{"formula": "tetragonal SrEuTi2O6 (strontium europium titanium oxide)", "sg": "#121", "xc": "LDA", "density of states within about 0.2 eV of the Fermi energy [states/eV per atom]": 0.561, "DOS spin polarization near EF [%]": 67.62, "maximum site-projected spin moment [μB]": 6.438}
{"formula": "rhombohedral ordered Nb0.5Ta0.5C", "sg": "#166", "case": "with the lattice vectors of HfTaC2", "xc": "LDA (VWN)", "density of states within about 0.2 eV of the Fermi energy [states/eV per atom]": 0.356, "avg. Fermi velocity vF [10⁵ m/s]": 7.148}
{"formula": "tetragonal Co1 Ge2 Si2 W1", "sg": "#123", "case": "with the lattice vectors of WMoGe2Si2", "xc": "PBEsol", "density of states within about 0.2 eV of the Fermi energy [states/eV per atom]": 0.390, "unscreened plasma energy averaged over polarisation directions [eV]": 4.193, "ab-plane unscreened plasma frequency [eV]": 4.608, "ħω_p,c [eV]": 3.203, "direction-averaged ρλ [10⁻¹⁶ Ω m²]": 17.11, "ρλ figure of merit for basal-plane transport [10⁻¹⁶ Ω m²]": 15.26}
{"formula": "trigonal Ti-Co-Al compound TiCoAl", "sg": "#156", "xc": "PBEsol", "density of states within about 0.2 eV of the Fermi energy [states/eV per atom]": 1.090, "avg. Fermi velocity vF [10⁵ m/s]": 1.564}
{"formula": "orthorhombic Au-Ag-In compound AuAg2In3", "sg": "#38", "xc": "PBE", "density of states within about 0.2 eV of the Fermi energy [states/eV per atom]": 0.293}
{"formula": "tetragonal ordered Ta0.5Nb0.5Rh3", "sg": "#123", "xc": "PBE", "density of states within about 0.2 eV of the Fermi energy [states/eV per atom]": 0.548}
{"formula": "orthorhombic Ta-W compound TaW", "sg": "#67", "xc": "r2SCAN", "density of states within about 0.2 eV of the Fermi energy [states/eV per atom]": 0.683, "avg. Fermi velocity vF [10⁵ m/s]": 5.929}
{"formula": "trigonal CdMn3Te4 (cadmium manganese telluride)", "sg": "#164", "xc": "optB86b-vdW", "remark": "doubtful", "density of states within about 0.2 eV of the Fermi energy [states/eV per atom]": 0.271, "DOS spin polarization near EF [%]": 8.28}
{"formula": "trigonal As1 Ga2 N1", "sg": "#156", "case": "biaxially strained by +1% in the (10-10) plane, cell otherwise fixed", "xc": "PBE", "density of states within about 0.2 eV of the Fermi energy [states/eV per atom]": 0.150, "avg. Fermi velocity vF [10⁵ m/s]": 3.862, "elastic strain energy [meV atom⁻¹]": 2.161, "mean in-plane stress σ∥ (positive = tensile) [GPa]": 1.980}
{"formula": "tetragonal C1 Na2 Ni2 S1", "sg": "#99", "case": "ε_biax = +2% in the (001) plane", "xc": "LDA", "density of states within about 0.2 eV of the Fermi energy [states/eV per atom]": 0.431}
{"formula": "alpha-titanium", "case": "biaxially strained by -2.4% in the (0001) plane, cell otherwise fixed", "xc": "vdW-DF-C09", "density of states within about 0.2 eV of the Fermi energy [states/eV per atom]": 1.006, "avg. Fermi velocity vF [10⁵ m/s]": 2.863, "elastic strain energy [meV atom⁻¹]": 18.32, "mean in-plane stress σ∥ (positive = tensile) [GPa]": -7.554}
{"formula": "rhombohedral As1 O3 Ru1", "sg": "#160", "case": "ε_biax = +1.6% in the (0001) plane", "xc": "r2SCAN", "density of states within about 0.2 eV of the Fermi energy [states/eV per atom]": 0.672, "elastic strain energy [meV atom⁻¹]": 4.267, "mean in-plane stress σ∥ (positive = tensile) [GPa]": 3.312}
{"formula": "Hf3Co3Ge2Si", "sg": "P-6", "case": "on the lattice of Ti3Co3Ge2Si", "xc": "PBEsol", "density of states within about 0.2 eV of the Fermi energy [states/eV per atom]": 0.599}
{"formula": "Nb2CGe MAX phase", "sg": "#194", "xc": "PBEsol", "density of states within about 0.2 eV of the Fermi energy [states/eV per atom]": 0.386}
{"formula": "cubic ordered Hf0.25Zr0.75N", "sg": "#221", "xc": "SCAN", "density of states within about 0.2 eV of the Fermi energy [states/eV per atom]": 0.311}
{"formula": "trigonal SnPt2Te6 (tin platinum telluride)", "sg": "#164", "xc": "LDA", "density of states within about 0.2 eV of the Fermi energy [states/eV per atom]": 0.456}
{"formula": "HfTiN2", "sg": "P4/mmm", "case": "+3.6% shear strain between [100] and [001]", "xc": "PW91", "density of states within about 0.2 eV of the Fermi energy [states/eV per atom]": 0.418, "avg. Fermi velocity vF [10⁵ m/s]": 7.156, "elastic strain energy [meV atom⁻¹]": 5.732, "τ [GPa]": 4.908}
{"formula": "hexagonal BP (boron phosphide)", "sg": "#187", "xc": "PBE", "density of states within about 0.2 eV of the Fermi energy [states/eV per atom]": 0.313, "avg. Fermi velocity vF [10⁵ m/s]": 14.14, "relative energy vs. the sphalerite-type polymorph [meV atom⁻¹]": 1298}
{"formula": "monoclinic C1 N1 Nb1 Ta1", "sg": "#8", "xc": "PBEsol", "density of states within about 0.2 eV of the Fermi energy [states/eV per atom]": 0.528, "avg. Fermi velocity vF [10⁵ m/s]": 3.333}
{"formula": "monoclinic Hg4 S1 Se2 Te1", "sg": "#8", "case": "with the lattice vectors of Pb4SSe2Te", "xc": "PBE", "density of states within about 0.2 eV of the Fermi energy [states/eV per atom]": 0.111}
{"formula": "Sr2TaSnO6", "sg": "P4/mmm", "xc": "r2SCAN", "remark": "doubtful", "density of states within about 0.2 eV of the Fermi energy [states/eV per atom]": 0.108}
{"formula": "bcc iron", "case": "initial space group Fmmm, No. 69", "expt.": "shear modulus 81.4 GPa (polycrystal, 293 K, soft), Young's modulus 210 GPa (α, 293 K), C44 118 GPa (single crystal, 300 K)", "xc": "PBEsol", "density of states within about 0.2 eV of the Fermi energy [states/eV per atom]": 0.942, "avg. Fermi velocity vF [10⁵ m/s]": 4.176, "DOS spin polarization near EF [%]": 45.02, "Hill shear modulus [GPa]": 106.2, "polycrystalline Young's modulus (Hill) [GPa]": 274.1, "elastic stiffness coefficient c44 [GPa]": 132.7}
{"formula": "PdIn", "sg": "Pm-3m", "case": "at 5 GPa", "xc": "rSCAN", "density of states within about 0.2 eV of the Fermi energy [states/eV per atom]": 0.304, "avg. Fermi velocity vF [10⁵ m/s]": 11.79}
{"formula": "trigonal Cd3 S1 Si1", "sg": "#156", "xc": "r2SCAN+SOC", "density of states within about 0.2 eV of the Fermi energy [states/eV per atom]": 0.393}
{"formula": "β-tin Si", "sg": "I41/amd", "case": "+2.4% uniaxial strain along [110]", "xc": "r2SCAN", "density of states within about 0.2 eV of the Fermi energy [states/eV per atom]": 0.339, "avg. Fermi velocity vF [10⁵ m/s]": 13.21, "uniaxial stress (+ tensile, − compressive) [GPa]": 4.156}
{"formula": "hexagonal ordered Cd0.5Zn0.5O", "sg": "#187", "xc": "revPBE", "remark": "doubtful", "density of states within about 0.2 eV of the Fermi energy [states/eV per atom]": 0.016}
{"formula": "Re1 S1 Se1", "case": "nanosheet", "xc": "PBEsol", "density of states within about 0.2 eV of the Fermi energy [states/eV per atom]": 0.713}
{"formula": "tetragonal Ti2Ir3Pt3B2 (titanium iridium platinum boride)", "sg": "#99", "xc": "PBE", "density of states within about 0.2 eV of the Fermi energy [states/eV per atom]": 0.497}
{"formula": "rhombohedral ordered Hf0.5Ti0.5C", "sg": "#166", "xc": "PBEsol", "density of states within about 0.2 eV of the Fermi energy [states/eV per atom]": 0.150}
{"formula": "HfTi3Si4", "sg": "Pmmm", "xc": "RPBE", "remark": "doubtful: the k-mesh, or the interpolation on it, may be too coarse", "density of states within about 0.2 eV of the Fermi energy [states/eV per atom]": 0.553}
{"formula": "monoclinic V-Mn-Sn compound V3Mn3Sn2", "sg": "#6", "case": "uniaxial strain ε = +1% along [010]", "xc": "LDA", "density of states within about 0.2 eV of the Fermi energy [states/eV per atom]": 1.006, "DOS spin polarization near EF [%]": 7.82, "maximum site-projected spin moment [μB]": 1.373}
{"formula": "trigonal HgS (mercury sulfide)", "sg": "#152", "case": "P = 1 GPa", "xc": "LAK", "density of states within about 0.2 eV of the Fermi energy [states/eV per atom]": 0.237}